Task: estimate the one-shot HSE06 on r2SCAN+rVV10 orbitals and geometries result for a slab model of the orthorhombic Pca21 Hf$_{0.5}$Zr$_{0.5}$O$_{2}$ (001) surface (free-standing, 6 cation layers) (polarization along c, alternating Hf and Zr planes, 1×2 surface cell, 2 × (OH⁻ on +P, H⁺ on −P), 2 Lu on Hf sites and 1 O vacancy per 53 Å² cell, dopants in the surface cation layer on the +P side) (remark: not checked against measurements; includes a lasting rearrangement of the host; sensitive to the arrangement of H; the k-mesh can miss a band edge; 4f levels left out).
Answer: ionization energy at the positive polar face 7.70 eV, ionisation energy at the polarisation's negative face 6.24 eV, χ (P⁺ surface) 2.78 eV, E$_{ea}$ (negatively polarised face) 1.31 eV and calculated bandgap energy (counting any surface states) 4.9 eV

Task: estimate the one-shot HSE06 on r2SCAN+rVV10 orbitals and geometries result for a freestanding rutile-type TiO$_{2}$ (P42/mnm) nanosheet with (110) faces and a thickness of 6 cation layers (p(2×1), clean surfaces, 1 Si on Ti sites per 38 Å², dopants in the central layers) (remark: not checked against measurements; the k-mesh can miss a band edge).
Answer: IP (surface with the higher vacuum level) 8.31 eV and ionization energy of the surface with the lower vacuum level 8.14 eV

Task: estimate the one-shot HSE06 on r2SCAN+rVV10 orbitals and geometries result for a free-standing (011) film of 10 cation layers cut from polar orthorhombic (Pca21) ZrO2 (polar axis c, bare) (remark: not checked against measurements; it may have no barrier to the lower form; only metastable; the k-mesh can miss a band edge).
Answer: ionization energy at the positive polar face 5.08 eV, ionisation energy at the polarisation's negative face 7.01 eV, χ (P⁺ surface) 1.34 eV, E$_{ea}$ (negatively polarised face) 3.27 eV and calculated bandgap energy (counting any surface states) 3.7 eV

Task: estimate the r2SCAN+rVV10 result for a free-standing (111) slab of monoclinic (P21/c) Hf$_{0.5}$Zr$_{0.5}$O$_{2}$ with 6 cation layers (Hf and Zr in alternate planes, bare, doped with 1 Si for Hf per 49 Å² cell, dopants in the middle layers) (remark: not checked against measurements; the k-mesh can miss a band edge).
Answer: IP (surface with the higher vacuum level) 7.15 eV, ionization energy of the surface with the lower vacuum level 6.71 eV, electron affinity referenced to the higher of the slab's two vacuum levels 3.23 eV, χ (surface with lower E$_{vac}$) 2.79 eV and calculated bandgap energy (counting any surface states) 3.9 eV

Task: estimate the one-shot HSE06 on r2SCAN+rVV10 orbitals and geometries result for a free-standing (101) film of 6 cation layers cut from tetragonal (P42/nmc) ZrO2 (indexed on a 3.6 × 3.6 × 5.2 Å cell, bare, doped with 1 Hf for Zr per 45 Å² cell, dopants in the outermost cation layer) (remark: not checked against measurements; the k-mesh can miss a band edge).
Answer: ionization energy of the surface near the dopants 7.86 eV, IP (far surface) 7.82 eV, electron affinity (E$_{vac}$ − E$_{C}$), near-dopant face 2.48 eV, χ (surface far from the dopants) 2.44 eV and calculated bandgap energy (counting any surface states) 5.4 eV

Task: estimate the r2SCAN+rVV10 result for a slab model of the orthorhombic Pca21 HfO$_{2}$ (010) surface (free-standing, 6 cation layers) (polar c axis, 2×1 lateral cell of 53 Å², no passivation, 1 substitutional Ti on Hf in the central layers) (remark: not checked against measurements; the k-mesh can miss a band edge).
Answer: vacuum level minus VBM at the face whose vacuum level was higher before doping 8.17 eV, IP (face with the lower vacuum level prior to doping) 8.12 eV, electron affinity of the surface that had the higher vacuum level before doping 5.23 eV, electron affinity of the surface that had the lower vacuum level before doping 5.18 eV and calculated bandgap energy (counting any surface states) 2.9 eV

Q: What does r2SCAN+rVV10 give for an unsupported (10$\bar{1}$0) nanosheet of 6 cation layers taken from the wurtzite polymorph of ZnO (P6_3mc) (2×1 surface cell, unpassivated surfaces, 2 N_O and 1 V_O per 34 Å² supercell, dopants in the next-to-outermost cation layer) (remark: not checked against measurements; the k-mesh can miss a band edge)?
A: The ionization energy of the surface near the dopants is 5.30 eV, the IP (far surface) is 5.71 eV, the electron affinity (E$_{vac}$ − E$_{C}$), near-dopant face is 4.61 eV, the χ (surface far from the dopants) is 5.02 eV and the calculated bandgap energy (counting any surface states) is 0.7 eV.

Task: estimate the r2SCAN+rVV10 result for a freestanding (112)-oriented tetragonal HfO$_{2}$ (P42/nmc) thin film with a thickness of 8 cation layers (Miller indices referred to a 3.6 × 3.6 × 5.2 Å cell, 1 H$_{2}$O adsorbed per 36 Å² surface cell on each side) (remark: not checked against measurements; it may have no barrier to the lower form; sensitive to the arrangement of H; only metastable; the k-mesh can miss a band edge).
Answer: energy from the valence band maximum to the vacuum level (average of both surfaces) 7.37 eV and χ (mean of both faces) 2.55 eV